Simulation summary

Task: estimate the r2SCAN meta-GGA result for a Zn atom (bonded to 4 O; 3.49 Å from the defect) at an O vacancy holding one H (charge +1; as H on metal; the missing O was bonded to 2 Ga and 1 Zn; nearest metals Ga at 1.7 Å, Zn at 1.8 Å, Ga at 2.1 Å, Zn at 3.6 Å and In at 3.6 Å) in amorphous InGaZnO4 generated with a cooling rate of 3 K/ps (remark: such values missed their lab check; a learned potential made the glass; includes a lasting rearrangement of the glass).
Answer: quadrupole coupling C_Q of ⁶⁷Zn 26.8 MHz and field-gradient asymmetry η 0.43

Q: What does r2SCAN molecular dynamics give for the arsenic recoil atom in gallium arsenide in F-43m (144-atom simulation box at 0 K, one trajectory at recoil energy 14.3 eV, 4 bonded Ga neighbours, knock-on along [1 0.08 0.09] at 55° to the direction towards one of them, Ga atom 4.5 Å forward along the recoil axis and 1.5 Å off it)?
A: The distance of the struck atom from its site (at 676.28 fs) is 5.11 Å.

Task: estimate the HSE06-D3//r2SCAN+rVV10 result for MeOH adsorbed on bare wurtzite ZnO(10-10) (adsorbed without dissociation, 0.75/nm²).
Answer: adsorption energy (negative if bound) -1.35 eV

Task: estimate the LAK on r2SCAN geometries result for an O atom (bonded to 2 Ga and 1 Zn; 3.04 Å from the defect) at an O vacancy holding two H (charge 0; as two H on metals; the missing O was bonded to 2 Ga and 1 Zn; nearest metals Ga at 1.7 Å, Zn at 2.0 Å, Ga at 2.0 Å, Ga at 3.1 Å and In at 3.4 Å) in amorphous In-Ga-Zn oxide (In:Ga:Zn = 1:3:2) (remark: such values missed their lab check; a learned potential made the glass).
Answer: quadrupole coupling C_Q of ¹⁷O 5.28 MHz

Task: estimate the LDA + Kubo-Greenwood on PBEsol geometries result for random substitution of carbon by nitrogen in tantalum carbide in Fm-3m (concentration 24% on the carbon sublattice, 12.0 per 100 sites overall, frozen ions, orientationally averaged) (remark: not checked against measurements).
Answer: residual resistivity 19.8 μΩ cm and residual resistivity per defect concentration 1.6 μΩ cm per % of sites

Experiment gives Co (hcp, P63/mmc) a cohesive energy of 4.39 eV per atom.
Task: estimate the r2SCAN+rVV10 result for Co in P63/mmc.
Answer: cohesive energy 4.89 eV/atom

Task: estimate the r2SCAN-D4//ωB97X-D3(BJ) result for the gas-phase dissociative electron attachment e⁻ + tBuBr → CH3CBr(CH2)CH3 + H⁻ (parent molecule: tert-butyl bromide) (remark: not checked against measurements).
Answer: thermochemical threshold energy at 0 K 3.29 eV

Q: What does r2SCAN-D4//ωB97X-D3(BJ) give for the gas-phase dissociative ionization e⁻ + TiF4(PMe3) → TiF4 + PMe3⁺ + 2 e⁻ (remark: not checked against measurements)?
A: The thermochemical threshold energy at 0 K is 8.21 eV.